DFT results

| compound | space group | case | method | result | lab value |
|---|---|---|---|---|---|
| rhombohedral AlF3 | - | temperature: 300 | Boltzmann equation in PET-MAD, on a structure that the potential relaxed and DFT didn't | mean lattice thermal conductivity at 300 K by the Boltzmann equation in a learned potential 19.81 W/(m K); lattice thermal conductivity in its best direction at 300 K by the Boltzmann equation in a learned potential 24.75 W/(m K); lattice thermal conductivity in its worst direction at 300 K by the Boltzmann equation in a learned potential 17.34 W/(m K); ratio of the best direction's lattice thermal conductivity to the worst's at 300 K by the Boltzmann equation in a learned potential 1.43; mean lattice thermal conductivity with one isotope of each element at 300 K by the Boltzmann equation in a learned potential 19.81 W/(m K); mean width of the phonons, as a share of their frequency, at 300 K by the Boltzmann equation in a learned potential 1.09 % | AlF3 (phase not stated): thermal conductivity = 0.31 W/(m K) (cross-plane, 0.194-0.544 um film on sapphire) |
| Be2SiO4 | Pmn21 | temperature: 300 | Boltzmann equation in PET-MAD, on a structure that the potential relaxed and DFT didn't | mean lattice thermal conductivity at 300 K by the Boltzmann equation in a learned potential 75.91 W/(m K); lattice thermal conductivity in its best direction at 300 K by the Boltzmann equation in a learned potential 91.93 W/(m K); lattice thermal conductivity in its worst direction at 300 K by the Boltzmann equation in a learned potential 59.55 W/(m K); ratio of the best direction's lattice thermal conductivity to the worst's at 300 K by the Boltzmann equation in a learned potential 1.54; mean lattice thermal conductivity with one isotope of each element at 300 K by the Boltzmann equation in a learned potential 76.75 W/(m K); mean width of the phonons, as a share of their frequency, at 300 K by the Boltzmann equation in a learned potential 0.40 % | - |
| LuGaO3 | P63cm | temperature: 300 | Boltzmann equation in PET-MAD, on a structure that the potential relaxed and DFT didn't | mean lattice thermal conductivity at 300 K by the Boltzmann equation in a learned potential 13.58 W/(m K); mean lattice thermal conductivity with one isotope of each element at 300 K by the Boltzmann equation in a learned potential 13.81 W/(m K); mean width of the phonons, as a share of their frequency, at 300 K by the Boltzmann equation in a learned potential 1.94 %; share of the lattice thermal conductivity that is tunnelling between modes at 300 K by the Boltzmann equation in a learned potential 3.61 %; share of the heat-carrying phonons' scattering that is by four-phonon collisions at 300 K by the Boltzmann equation in a learned potential 4.0 %; free path beyond which half of the heat is carried at 300 K by the Boltzmann equation in a learned potential 107.6 nm | - |
| ScAlB2O6 | R-3 | temperature: 300 | Boltzmann equation in PET-MAD, on a structure that the potential relaxed and DFT didn't | mean lattice thermal conductivity at 300 K by the Boltzmann equation in a learned potential 19.49 W/(m K); lattice thermal conductivity in its best direction at 300 K by the Boltzmann equation in a learned potential 19.82 W/(m K); lattice thermal conductivity in its worst direction at 300 K by the Boltzmann equation in a learned potential 18.82 W/(m K); ratio of the best direction's lattice thermal conductivity to the worst's at 300 K by the Boltzmann equation in a learned potential 1.05; mean lattice thermal conductivity with one isotope of each element at 300 K by the Boltzmann equation in a learned potential 19.66 W/(m K); mean width of the phonons, as a share of their frequency, at 300 K by the Boltzmann equation in a learned potential 0.91 % | - |
| SiO2 | I-42d | temperature: 300 | Boltzmann equation in PET-MAD, on a structure that the potential relaxed and DFT didn't | mean lattice thermal conductivity at 300 K by the Boltzmann equation in a learned potential 12.43 W/(m K); lattice thermal conductivity in its best direction at 300 K by the Boltzmann equation in a learned potential 13.14 W/(m K); lattice thermal conductivity in its worst direction at 300 K by the Boltzmann equation in a learned potential 10.99 W/(m K); ratio of the best direction's lattice thermal conductivity to the worst's at 300 K by the Boltzmann equation in a learned potential 1.20; mean lattice thermal conductivity with one isotope of each element at 300 K by the Boltzmann equation in a learned potential 12.45 W/(m K); mean width of the phonons, as a share of their frequency, at 300 K by the Boltzmann equation in a learned potential 2.39 % | SiO2 (amorphous, vitreous silica): thermal conductivity = 1.4 W/(m K) (298 K) |
| K2LiAsO3 | C2/m | temperature: 300 | Boltzmann equation in PET-MAD, on a structure that the potential relaxed and DFT didn't | mean lattice thermal conductivity at 300 K by the Boltzmann equation in a learned potential 1.32 W/(m K); lattice thermal conductivity in its best direction at 300 K by the Boltzmann equation in a learned potential 1.63 W/(m K); lattice thermal conductivity in its worst direction at 300 K by the Boltzmann equation in a learned potential 1.02 W/(m K); ratio of the best direction's lattice thermal conductivity to the worst's at 300 K by the Boltzmann equation in a learned potential 1.60; mean lattice thermal conductivity with one isotope of each element at 300 K by the Boltzmann equation in a learned potential 1.32 W/(m K); mean width of the phonons, as a share of their frequency, at 300 K by the Boltzmann equation in a learned potential 6.50 % | - |
| ZnO | P63mc | temperature: 300, grain: 20 | Boltzmann equation in PET-OMat, on a structure that the potential relaxed and DFT didn't | mean lattice thermal conductivity at 300 K by the Boltzmann equation in a learned potential 44.37 W/(m K); lattice thermal conductivity in its best direction at 300 K by the Boltzmann equation in a learned potential 45.62 W/(m K); lattice thermal conductivity in its worst direction at 300 K by the Boltzmann equation in a learned potential 41.87 W/(m K); ratio of the best direction's lattice thermal conductivity to the worst's at 300 K by the Boltzmann equation in a learned potential 1.09; mean lattice thermal conductivity with one isotope of each element at 300 K by the Boltzmann equation in a learned potential 48.37 W/(m K); mean width of the phonons, as a share of their frequency, at 300 K by the Boltzmann equation in a learned potential 1.00 % | ZnO (wurtzite, P63mc): thermal conductivity = 60 W/(m K) (300 K) |
| LuAgMg4S6 | Fddd | temperature: 300 | Boltzmann equation in PET-MAD, on a structure that the potential relaxed and DFT didn't | mean lattice thermal conductivity at 300 K by the Boltzmann equation in a learned potential 1.49 W/(m K); lattice thermal conductivity in its best direction at 300 K by the Boltzmann equation in a learned potential 1.68 W/(m K); lattice thermal conductivity in its worst direction at 300 K by the Boltzmann equation in a learned potential 1.20 W/(m K); ratio of the best direction's lattice thermal conductivity to the worst's at 300 K by the Boltzmann equation in a learned potential 1.39; mean lattice thermal conductivity with one isotope of each element at 300 K by the Boltzmann equation in a learned potential 1.50 W/(m K); mean width of the phonons, as a share of their frequency, at 300 K by the Boltzmann equation in a learned potential 4.70 % | - |
| LiCuO2 | C2/m | temperature: 300 | Boltzmann equation in PET-MAD, on a structure that the potential relaxed and DFT didn't | mean lattice thermal conductivity at 300 K by the Boltzmann equation in a learned potential 13.43 W/(m K); lattice thermal conductivity in its best direction at 300 K by the Boltzmann equation in a learned potential 30.05 W/(m K); lattice thermal conductivity in its worst direction at 300 K by the Boltzmann equation in a learned potential 4.21 W/(m K); ratio of the best direction's lattice thermal conductivity to the worst's at 300 K by the Boltzmann equation in a learned potential 7.13; mean lattice thermal conductivity with one isotope of each element at 300 K by the Boltzmann equation in a learned potential 13.56 W/(m K); mean width of the phonons, as a share of their frequency, at 300 K by the Boltzmann equation in a learned potential 4.09 % | - |
| Cd6TeO6F6 | R-3 | temperature: 300 | Boltzmann equation in PET-MAD, on a structure that the potential relaxed and DFT didn't | mean lattice thermal conductivity at 300 K by the Boltzmann equation in a learned potential 2.53 W/(m K); lattice thermal conductivity in its best direction at 300 K by the Boltzmann equation in a learned potential 2.71 W/(m K); lattice thermal conductivity in its worst direction at 300 K by the Boltzmann equation in a learned potential 2.18 W/(m K); ratio of the best direction's lattice thermal conductivity to the worst's at 300 K by the Boltzmann equation in a learned potential 1.24; mean lattice thermal conductivity with one isotope of each element at 300 K by the Boltzmann equation in a learned potential 2.54 W/(m K); mean width of the phonons, as a share of their frequency, at 300 K by the Boltzmann equation in a learned potential 5.00 % | - |
| Zn2SnGeP4 | I-4 | temperature: 300 | Boltzmann equation in PET-MAD, on a structure that the potential relaxed and DFT didn't | mean lattice thermal conductivity at 300 K by the Boltzmann equation in a learned potential 30.96 W/(m K); lattice thermal conductivity in its best direction at 300 K by the Boltzmann equation in a learned potential 31.40 W/(m K); lattice thermal conductivity in its worst direction at 300 K by the Boltzmann equation in a learned potential 30.09 W/(m K); ratio of the best direction's lattice thermal conductivity to the worst's at 300 K by the Boltzmann equation in a learned potential 1.04; mean lattice thermal conductivity with one isotope of each element at 300 K by the Boltzmann equation in a learned potential 34.23 W/(m K); mean width of the phonons, as a share of their frequency, at 300 K by the Boltzmann equation in a learned potential 0.73 % | - |
| K2YHf2O2N3 | R-3m | temperature: 300 | Boltzmann equation in PET-MAD, on a structure that the potential relaxed and DFT didn't | mean lattice thermal conductivity at 300 K by the Boltzmann equation in a learned potential 7.94 W/(m K); lattice thermal conductivity in its best direction at 300 K by the Boltzmann equation in a learned potential 10.87 W/(m K); lattice thermal conductivity in its worst direction at 300 K by the Boltzmann equation in a learned potential 2.06 W/(m K); ratio of the best direction's lattice thermal conductivity to the worst's at 300 K by the Boltzmann equation in a learned potential 5.27; mean lattice thermal conductivity with one isotope of each element at 300 K by the Boltzmann equation in a learned potential 8.02 W/(m K); mean width of the phonons, as a share of their frequency, at 300 K by the Boltzmann equation in a learned potential 1.82 % | - |
| Cs3InBiAs | Ima2 | temperature: 300 | Boltzmann equation in PET-MAD, on a structure that the potential relaxed and DFT didn't | mean lattice thermal conductivity at 300 K by the Boltzmann equation in a learned potential 0.20 W/(m K); lattice thermal conductivity in its best direction at 300 K by the Boltzmann equation in a learned potential 0.31 W/(m K); lattice thermal conductivity in its worst direction at 300 K by the Boltzmann equation in a learned potential 0.13 W/(m K); ratio of the best direction's lattice thermal conductivity to the worst's at 300 K by the Boltzmann equation in a learned potential 2.36; mean lattice thermal conductivity with one isotope of each element at 300 K by the Boltzmann equation in a learned potential 0.20 W/(m K); mean width of the phonons, as a share of their frequency, at 300 K by the Boltzmann equation in a learned potential 7.33 % | - |
| K3LiMg2Ge2O8 | Pca21 | temperature: 300 | Boltzmann equation in PET-MAD, on a structure that the potential relaxed and DFT didn't | mean lattice thermal conductivity at 300 K by the Boltzmann equation in a learned potential 1.39 W/(m K); lattice thermal conductivity in its best direction at 300 K by the Boltzmann equation in a learned potential 1.75 W/(m K); lattice thermal conductivity in its worst direction at 300 K by the Boltzmann equation in a learned potential 1.19 W/(m K); ratio of the best direction's lattice thermal conductivity to the worst's at 300 K by the Boltzmann equation in a learned potential 1.47; mean lattice thermal conductivity with one isotope of each element at 300 K by the Boltzmann equation in a learned potential 1.40 W/(m K); mean width of the phonons, as a share of their frequency, at 300 K by the Boltzmann equation in a learned potential 4.30 % | - |
| Cs2TiSnMo2As2O16 | P-1 | temperature: 300 | Boltzmann equation in PET-MAD, on a structure that the potential relaxed and DFT didn't | mean lattice thermal conductivity at 300 K by the Boltzmann equation in a learned potential 0.77 W/(m K); lattice thermal conductivity in its best direction at 300 K by the Boltzmann equation in a learned potential 1.00 W/(m K); lattice thermal conductivity in its worst direction at 300 K by the Boltzmann equation in a learned potential 0.38 W/(m K); ratio of the best direction's lattice thermal conductivity to the worst's at 300 K by the Boltzmann equation in a learned potential 2.63; mean lattice thermal conductivity with one isotope of each element at 300 K by the Boltzmann equation in a learned potential 0.78 W/(m K); mean width of the phonons, as a share of their frequency, at 300 K by the Boltzmann equation in a learned potential 6.42 % | - |
| SrCu10O6 | P21/c | temperature: 300 | Boltzmann equation in PET-MAD, on a structure that the potential relaxed and DFT didn't | mean lattice thermal conductivity at 300 K by the Boltzmann equation in a learned potential 1.07 W/(m K); lattice thermal conductivity in its best direction at 300 K by the Boltzmann equation in a learned potential 1.26 W/(m K); lattice thermal conductivity in its worst direction at 300 K by the Boltzmann equation in a learned potential 0.96 W/(m K); ratio of the best direction's lattice thermal conductivity to the worst's at 300 K by the Boltzmann equation in a learned potential 1.31; mean lattice thermal conductivity with one isotope of each element at 300 K by the Boltzmann equation in a learned potential 1.07 W/(m K); mean width of the phonons, as a share of their frequency, at 300 K by the Boltzmann equation in a learned potential 3.16 % | - |
| CaTiPd2Bi2 | I-42d | temperature: 300 | Boltzmann equation in PET-MAD, on a structure that the potential relaxed and DFT didn't | mean lattice thermal conductivity at 300 K by the Boltzmann equation in a learned potential 2.60 W/(m K); lattice thermal conductivity in its best direction at 300 K by the Boltzmann equation in a learned potential 2.64 W/(m K); lattice thermal conductivity in its worst direction at 300 K by the Boltzmann equation in a learned potential 2.50 W/(m K); ratio of the best direction's lattice thermal conductivity to the worst's at 300 K by the Boltzmann equation in a learned potential 1.06; mean lattice thermal conductivity with one isotope of each element at 300 K by the Boltzmann equation in a learned potential 2.61 W/(m K); mean width of the phonons, as a share of their frequency, at 300 K by the Boltzmann equation in a learned potential 1.20 % | - |
| CuAlSi2As4 | I-4 | temperature: 300 | Boltzmann equation in PET-MAD, on a structure that the potential relaxed and DFT didn't | mean lattice thermal conductivity at 300 K by the Boltzmann equation in a learned potential 23.24 W/(m K); lattice thermal conductivity in its best direction at 300 K by the Boltzmann equation in a learned potential 24.10 W/(m K); lattice thermal conductivity in its worst direction at 300 K by the Boltzmann equation in a learned potential 21.52 W/(m K); ratio of the best direction's lattice thermal conductivity to the worst's at 300 K by the Boltzmann equation in a learned potential 1.12; mean lattice thermal conductivity with one isotope of each element at 300 K by the Boltzmann equation in a learned potential 23.51 W/(m K); mean width of the phonons, as a share of their frequency, at 300 K by the Boltzmann equation in a learned potential 0.61 % | - |
| CuScSe2 | P-3m1 | temperature: 300 | Boltzmann equation in PET-MAD, on a structure that the potential relaxed and DFT didn't | mean lattice thermal conductivity at 300 K by the Boltzmann equation in a learned potential 2.02 W/(m K); mean lattice thermal conductivity with one isotope of each element at 300 K by the Boltzmann equation in a learned potential 2.03 W/(m K); mean width of the phonons, as a share of their frequency, at 300 K by the Boltzmann equation in a learned potential 6.02 %; share of the lattice thermal conductivity that is tunnelling between modes at 300 K by the Boltzmann equation in a learned potential 7.15 %; share of the heat-carrying phonons' scattering that is by four-phonon collisions at 300 K by the Boltzmann equation in a learned potential 9.2 %; free path beyond which half of the heat is carried at 300 K by the Boltzmann equation in a learned potential 62.5 nm | - |
| AgGaP4 | P41 | temperature: 300 | Boltzmann equation in PET-MAD, on a structure that the potential relaxed and DFT didn't | mean lattice thermal conductivity at 300 K by the Boltzmann equation in a learned potential 4.78 W/(m K); lattice thermal conductivity in its best direction at 300 K by the Boltzmann equation in a learned potential 5.11 W/(m K); lattice thermal conductivity in its worst direction at 300 K by the Boltzmann equation in a learned potential 4.13 W/(m K); ratio of the best direction's lattice thermal conductivity to the worst's at 300 K by the Boltzmann equation in a learned potential 1.24; mean lattice thermal conductivity with one isotope of each element at 300 K by the Boltzmann equation in a learned potential 4.81 W/(m K); mean width of the phonons, as a share of their frequency, at 300 K by the Boltzmann equation in a learned potential 1.47 % | - |
| Be2TiGeN4 | Pmn21 | temperature: 300, grain: 20 | Boltzmann equation in PET-MAD, on a structure that the potential relaxed and DFT didn't | mean lattice thermal conductivity at 300 K by the Boltzmann equation in a learned potential 33.43 W/(m K); lattice thermal conductivity in its best direction at 300 K by the Boltzmann equation in a learned potential 39.47 W/(m K); lattice thermal conductivity in its worst direction at 300 K by the Boltzmann equation in a learned potential 29.42 W/(m K); ratio of the best direction's lattice thermal conductivity to the worst's at 300 K by the Boltzmann equation in a learned potential 1.34; mean lattice thermal conductivity with one isotope of each element at 300 K by the Boltzmann equation in a learned potential 36.09 W/(m K); mean width of the phonons, as a share of their frequency, at 300 K by the Boltzmann equation in a learned potential 0.49 % | - |
| BiScS3 | Pnma | temperature: 300 | Boltzmann equation in PET-MAD, on a structure that the potential relaxed and DFT didn't | mean lattice thermal conductivity at 300 K by the Boltzmann equation in a learned potential 2.72 W/(m K); lattice thermal conductivity in its best direction at 300 K by the Boltzmann equation in a learned potential 4.94 W/(m K); lattice thermal conductivity in its worst direction at 300 K by the Boltzmann equation in a learned potential 0.95 W/(m K); ratio of the best direction's lattice thermal conductivity to the worst's at 300 K by the Boltzmann equation in a learned potential 5.21; mean lattice thermal conductivity with one isotope of each element at 300 K by the Boltzmann equation in a learned potential 2.73 W/(m K); mean width of the phonons, as a share of their frequency, at 300 K by the Boltzmann equation in a learned potential 2.46 % | - |
| ScTa3S6 | R32 | temperature: 300 | Boltzmann equation in PET-MAD, on a structure that the potential relaxed and DFT didn't | mean lattice thermal conductivity at 300 K by the Boltzmann equation in a learned potential 19.45 W/(m K); lattice thermal conductivity in its best direction at 300 K by the Boltzmann equation in a learned potential 24.72 W/(m K); lattice thermal conductivity in its worst direction at 300 K by the Boltzmann equation in a learned potential 8.92 W/(m K); ratio of the best direction's lattice thermal conductivity to the worst's at 300 K by the Boltzmann equation in a learned potential 2.77; mean lattice thermal conductivity with one isotope of each element at 300 K by the Boltzmann equation in a learned potential 19.57 W/(m K); mean width of the phonons, as a share of their frequency, at 300 K by the Boltzmann equation in a learned potential 0.53 % | - |
| ZnGa2GeN4 | Pmn21 | temperature: 300 | Boltzmann equation in PET-MAD, on a structure that the potential relaxed and DFT didn't | mean lattice thermal conductivity at 300 K by the Boltzmann equation in a learned potential 93.55 W/(m K); lattice thermal conductivity in its best direction at 300 K by the Boltzmann equation in a learned potential 96.26 W/(m K); lattice thermal conductivity in its worst direction at 300 K by the Boltzmann equation in a learned potential 89.19 W/(m K); ratio of the best direction's lattice thermal conductivity to the worst's at 300 K by the Boltzmann equation in a learned potential 1.08; mean lattice thermal conductivity with one isotope of each element at 300 K by the Boltzmann equation in a learned potential 102.76 W/(m K); mean width of the phonons, as a share of their frequency, at 300 K by the Boltzmann equation in a learned potential 0.46 % | - |
| Na3Au5S4 | R-3m | temperature: 300 | Boltzmann equation in PET-MAD, on a structure that the potential relaxed and DFT didn't | mean lattice thermal conductivity at 300 K by the Boltzmann equation in a learned potential 0.96 W/(m K); lattice thermal conductivity in its best direction at 300 K by the Boltzmann equation in a learned potential 1.45 W/(m K); lattice thermal conductivity in its worst direction at 300 K by the Boltzmann equation in a learned potential 0.71 W/(m K); ratio of the best direction's lattice thermal conductivity to the worst's at 300 K by the Boltzmann equation in a learned potential 2.06; mean lattice thermal conductivity with one isotope of each element at 300 K by the Boltzmann equation in a learned potential 0.96 W/(m K); mean width of the phonons, as a share of their frequency, at 300 K by the Boltzmann equation in a learned potential 4.30 % | - |
| NaAg3PbNiO6 | P312 | temperature: 300 | Boltzmann equation in PET-MAD, on a structure that the potential relaxed and DFT didn't | mean lattice thermal conductivity at 300 K by the Boltzmann equation in a learned potential 4.32 W/(m K); lattice thermal conductivity in its best direction at 300 K by the Boltzmann equation in a learned potential 5.46 W/(m K); lattice thermal conductivity in its worst direction at 300 K by the Boltzmann equation in a learned potential 3.75 W/(m K); ratio of the best direction's lattice thermal conductivity to the worst's at 300 K by the Boltzmann equation in a learned potential 1.46; mean lattice thermal conductivity with one isotope of each element at 300 K by the Boltzmann equation in a learned potential 4.34 W/(m K); mean width of the phonons, as a share of their frequency, at 300 K by the Boltzmann equation in a learned potential 2.14 % | - |
| PbAl4Ti2O11 | P63mc | temperature: 300 | Boltzmann equation in PET-MAD, on a structure that the potential relaxed and DFT didn't | mean lattice thermal conductivity at 300 K by the Boltzmann equation in a learned potential 3.33 W/(m K); lattice thermal conductivity in its best direction at 300 K by the Boltzmann equation in a learned potential 4.09 W/(m K); lattice thermal conductivity in its worst direction at 300 K by the Boltzmann equation in a learned potential 1.81 W/(m K); ratio of the best direction's lattice thermal conductivity to the worst's at 300 K by the Boltzmann equation in a learned potential 2.26; mean lattice thermal conductivity with one isotope of each element at 300 K by the Boltzmann equation in a learned potential 3.44 W/(m K); mean width of the phonons, as a share of their frequency, at 300 K by the Boltzmann equation in a learned potential 2.53 % | - |
| BaSrMnUO6 | P21 | temperature: 300 | Boltzmann equation in PET-OMat, on a structure that the potential relaxed and DFT didn't | mean lattice thermal conductivity at 300 K by the Boltzmann equation in a learned potential 1.82 W/(m K); lattice thermal conductivity in its best direction at 300 K by the Boltzmann equation in a learned potential 1.92 W/(m K); lattice thermal conductivity in its worst direction at 300 K by the Boltzmann equation in a learned potential 1.65 W/(m K); ratio of the best direction's lattice thermal conductivity to the worst's at 300 K by the Boltzmann equation in a learned potential 1.17; mean lattice thermal conductivity with one isotope of each element at 300 K by the Boltzmann equation in a learned potential 1.82 W/(m K); mean width of the phonons, as a share of their frequency, at 300 K by the Boltzmann equation in a learned potential 4.32 % | - |
| Mg2SeS | R3m | temperature: 300 | Boltzmann equation in PET-MAD, on a structure that the potential relaxed and DFT didn't | mean lattice thermal conductivity at 300 K by the Boltzmann equation in a learned potential 21.51 W/(m K); lattice thermal conductivity in its best direction at 300 K by the Boltzmann equation in a learned potential 24.10 W/(m K); lattice thermal conductivity in its worst direction at 300 K by the Boltzmann equation in a learned potential 16.35 W/(m K); ratio of the best direction's lattice thermal conductivity to the worst's at 300 K by the Boltzmann equation in a learned potential 1.47; mean lattice thermal conductivity with one isotope of each element at 300 K by the Boltzmann equation in a learned potential 23.15 W/(m K); mean width of the phonons, as a share of their frequency, at 300 K by the Boltzmann equation in a learned potential 0.65 % | - |
| Zn3BeSe4 | P-43m | temperature: 300 | Boltzmann equation in PET-MAD, on a structure that the potential relaxed and DFT didn't | mean lattice thermal conductivity at 300 K by the Boltzmann equation in a learned potential 17.95 W/(m K); lattice thermal conductivity in its best direction at 300 K by the Boltzmann equation in a learned potential 17.95 W/(m K); lattice thermal conductivity in its worst direction at 300 K by the Boltzmann equation in a learned potential 17.95 W/(m K); ratio of the best direction's lattice thermal conductivity to the worst's at 300 K by the Boltzmann equation in a learned potential 1.00; mean lattice thermal conductivity with one isotope of each element at 300 K by the Boltzmann equation in a learned potential 19.39 W/(m K); mean width of the phonons, as a share of their frequency, at 300 K by the Boltzmann equation in a learned potential 0.62 % | - |
| LiNbO2 | P63/mmc | temperature: 300, grain: 20 | Boltzmann equation in PET-MAD, on a structure that the potential relaxed and DFT didn't | mean lattice thermal conductivity at 300 K by the Boltzmann equation in a learned potential 13.65 W/(m K); lattice thermal conductivity in its best direction at 300 K by the Boltzmann equation in a learned potential 18.01 W/(m K); lattice thermal conductivity in its worst direction at 300 K by the Boltzmann equation in a learned potential 4.94 W/(m K); ratio of the best direction's lattice thermal conductivity to the worst's at 300 K by the Boltzmann equation in a learned potential 3.65; mean lattice thermal conductivity with one isotope of each element at 300 K by the Boltzmann equation in a learned potential 13.73 W/(m K); mean width of the phonons, as a share of their frequency, at 300 K by the Boltzmann equation in a learned potential 2.48 % | - |
| MnIr2O4 | Fd-3m | temperature: 300 | Boltzmann equation in PET-OMat, on a structure that the potential relaxed and DFT didn't | mean lattice thermal conductivity at 300 K by the Boltzmann equation in a learned potential 29.10 W/(m K); lattice thermal conductivity in its best direction at 300 K by the Boltzmann equation in a learned potential 29.10 W/(m K); lattice thermal conductivity in its worst direction at 300 K by the Boltzmann equation in a learned potential 29.10 W/(m K); ratio of the best direction's lattice thermal conductivity to the worst's at 300 K by the Boltzmann equation in a learned potential 1.00; mean lattice thermal conductivity with one isotope of each element at 300 K by the Boltzmann equation in a learned potential 29.35 W/(m K); mean width of the phonons, as a share of their frequency, at 300 K by the Boltzmann equation in a learned potential 0.35 % | - |